Computed values

| formula | case | functional | remark | log10(k_des/s⁻¹) at 200 °C | log10(k_des/s⁻¹) at 300 °C | log10(k_des/s⁻¹) at 400 °C |
|---|---|---|---|---|---|---|
| AlCpI2 adsorbed on Al/Co-terminated CoAl(110) | - | detailed balance with unit sticking on optB88-vdW//rev-vdW-DF2 | the same calculation in rev-vdW-DF2 missed its lab check on binding energies; a bond is so stretched that an adsorbate may be little more than its pieces; close to its periodic image, so may depend on the cell's size | -22.0 | -14.7 | -9.7 |
| Ti(CH3CH(CH3)O)4 adsorbed on Al-terminated γ-TiAl(110) | - | detailed balance with unit sticking on rev-vdW-DF2 | this method missed its lab check on binding energies | -10.9 | -5.0 | -0.8 |
| CH3CH(CH3)NC(CH3)NC(CH3)CH3 on Cu(111) | - | detailed balance with unit sticking on rev-vdW-DF2 | this method missed its lab check on binding energies | 9.4 | 11.2 | 12.4 |
| SiH3N(CH3)2 adspecies on the Si termination of CoSi2(111) | - | detailed balance with unit sticking on rev-vdW-DF2 | this method missed its lab check on binding energies | 8.4 | 10.0 | 11.1 |
| MoI4 adspecies on the Si termination of Mo5Si3(110) | - | detailed balance with unit sticking on r²SCAN+rVV10//rev-vdW-DF2 | the same calculation in rev-vdW-DF2 missed its lab check on binding energies; some starts fell apart, so it may be short-lived | -17.7 | -11.4 | -7.0 |
| iPr-dad adsorbed on Co/Si-terminated CoSi(100) | iPr-dad: 1,4-diisopropyl-1,4-diazabutadiene | detailed balance with unit sticking on optB88-vdW//rev-vdW-DF2 | the same calculation in rev-vdW-DF2 missed its lab check on binding energies | -8.7 | -3.7 | -0.2 |
| CH3C(O)CHCCH2 on Mo(321) | - | detailed balance with unit sticking on r²SCAN+rVV10//rev-vdW-DF2 | the same calculation in rev-vdW-DF2 missed its lab check on binding energies | -34.3 | -24.8 | -18.1 |
| adsorbed C2H6 on silicon-terminated MoSi2(10-11) (hexagonal polymorph) | - | detailed balance with unit sticking on optB88-vdW//rev-vdW-DF2 | the same calculation in rev-vdW-DF2 missed its lab check on binding energies | 11.0 | 11.4 | 11.6 |
| cyclic CH2CH2CH2CH2CH2CH2 adsorbed on the Ir(111) surface | - | detailed balance with unit sticking on optB88-vdW//rev-vdW-DF2 | the same calculation in rev-vdW-DF2 missed its lab check on binding energies | 7.0 | 8.5 | 9.5 |
| Hacac adsorbed on Al-terminated RuAl(100) | Hacac: acetylacetone (enol) | detailed balance with unit sticking on r²SCAN+rVV10//rev-vdW-DF2 | the same calculation in rev-vdW-DF2 missed its lab check on binding energies; some starts fell apart, so it may be short-lived | -8.0 | -3.2 | 0.1 |
| SiCl3N(CH3)2 adspecies on the Si termination of NbSi2(10-12) | - | detailed balance with unit sticking on optB88-vdW//rev-vdW-DF2 | the same calculation in rev-vdW-DF2 missed its lab check on binding energies | 9.5 | 10.9 | 11.8 |
| Al(CH2CHCH2)(N(CH3)2)2 adsorbed on Al/Ir-terminated IrAl(110) | - | detailed balance with unit sticking on rev-vdW-DF2 | this method missed its lab check on binding energies | -15.4 | -8.9 | -4.4 |
| adsorbed Al(acac)(CH3)2 on rhodium (211) | acac: acetylacetonate | detailed balance with unit sticking on r²SCAN+rVV10//rev-vdW-DF2 | the same calculation in rev-vdW-DF2 missed its lab check on binding energies; some starts fell apart, so it may be short-lived; the slab's lower magnetic state isn't used | -10.9 | -5.7 | -2.0 |
| C2H6 adsorbed on Si-terminated TiSi(210) (axes b < c < a) | - | detailed balance with unit sticking on rev-vdW-DF2 | this method missed its lab check on binding energies | 11.4 | 11.9 | 12.3 |
| Ni(PF3)4/NiSi(010) (Ni/Si-terminated, axis convention b < a < c) | - | detailed balance with unit sticking on optB88-vdW//rev-vdW-DF2 | the same calculation in rev-vdW-DF2 missed its lab check on binding energies; the surface itself rearranges | 12.1 | 13.0 | 13.6 |
| MoOI adspecies on the Si termination of Mo3Si(110) | - | detailed balance with unit sticking on rev-vdW-DF2 | this method missed its lab check on binding energies | -39.2 | -29.1 | -22.1 |
| Al(C2H5)Cl2 on the Al-terminated (001) surface of θ-phase CuAl2 | - | detailed balance with unit sticking on optB88-vdW//rev-vdW-DF2 | the same calculation in rev-vdW-DF2 missed its lab check on binding energies | -0.7 | 2.4 | 4.6 |
| SiClI3 adsorbed on RhSi(011) (MnP type, b < a < c setting) with Si termination | - | detailed balance with unit sticking on r²SCAN+rVV10//rev-vdW-DF2 | the same calculation in rev-vdW-DF2 missed its lab check on binding energies; some starts fell apart, so it may be short-lived | 7.4 | 9.0 | 10.0 |
| SiCl3N(C(CH3)(NCH3))(CH3) adsorbed on Si-terminated IrSi(011) (axes b < a < c) | - | detailed balance with unit sticking on r²SCAN+rVV10//rev-vdW-DF2 | the same calculation in rev-vdW-DF2 missed its lab check on binding energies; a lower, chelated state may have been missed | 2.2 | 5.2 | 7.3 |
| HI adsorbed on Mo/N-terminated β-Mo2N(001) | - | detailed balance with unit sticking on RPBE//rev-vdW-DF2 | the same calculation in rev-vdW-DF2 missed its lab check on binding energies | 13.4 | 13.6 | 13.8 |
| TiCl4 adsorbed on Al-terminated Al3Ti(110) | - | detailed balance with unit sticking on r²SCAN+rVV10//rev-vdW-DF2 | the same calculation in rev-vdW-DF2 missed its lab check on binding energies | -8.2 | -3.8 | -0.7 |
| cod adsorbed on Si-terminated PtSi(011) (axes b < a < c) | cod: 1,5-cyclooctadiene | detailed balance with unit sticking on r²SCAN+rVV10//rev-vdW-DF2 | the same calculation in rev-vdW-DF2 missed its lab check on binding energies | -5.6 | -1.4 | 1.4 |
| Cl adatom on Al-terminated Al3Ta(110) | - | detailed balance with unit sticking on optB88-vdW//rev-vdW-DF2 | the same calculation in rev-vdW-DF2 missed its lab check on binding energies | -27.0 | -19.8 | -14.8 |
| cyclic CH2CH2CH2CH2CH2CH2 adsorbed on the Ru(0001) surface | - | detailed balance with unit sticking on rev-vdW-DF2 | this method missed its lab check on binding energies | 7.7 | 9.0 | 9.9 |
| SiCl3CH3 adsorbed on Si-terminated ZrSi2(021) (axes c < a < b) | - | detailed balance with unit sticking on r²SCAN+rVV10//rev-vdW-DF2 | the same calculation in rev-vdW-DF2 missed its lab check on binding energies | 12.2 | 12.8 | 13.2 |
| Al(acac)(N(CH3)2)2 on the mixed Al/Ni termination of NiAl(110) | acac: acetylacetonate | detailed balance with unit sticking on r²SCAN+rVV10//rev-vdW-DF2 | the same calculation in rev-vdW-DF2 missed its lab check on binding energies | -2.5 | 1.5 | 4.2 |
| C2H2(ads) on Al3Sc(111) with Al/Sc termination | - | detailed balance with unit sticking on optB88-vdW//rev-vdW-DF2 | the same calculation in rev-vdW-DF2 missed its lab check on binding energies | -7.7 | -3.5 | -0.5 |
| CH2NH on the Ru/Si-terminated CsCl-type RuSi(110) surface | - | detailed balance with unit sticking on rev-vdW-DF2 | this method missed its lab check on binding energies | 5.4 | 7.6 | 9.1 |
| SiHBr3 adspecies on the Si termination of C54 TiSi2(111) | - | detailed balance with unit sticking on optB88-vdW//rev-vdW-DF2 | the same calculation in rev-vdW-DF2 missed its lab check on binding energies; some starts fell apart, so it may be short-lived | 11.3 | 12.1 | 12.7 |
| Co(CO)4 on Co(0001) | - | detailed balance with unit sticking on optB88-vdW//rev-vdW-DF2 | the same calculation in rev-vdW-DF2 missed its lab check on binding energies; a ligand is bound by another atom than usual | -16.0 | -9.7 | -5.3 |
| AlCl3 on W(110) | - | detailed balance with unit sticking on rev-vdW-DF2 | this method missed its lab check on binding energies; some starts fell apart, so it may be short-lived | -9.1 | -4.7 | -1.7 |
| CH2CCH2 adsorbed on Ni-terminated δ-Ni2Si(100) (axes b < a < c) | - | detailed balance with unit sticking on rev-vdW-DF2 | this method missed its lab check on binding energies | -0.7 | 2.4 | 4.6 |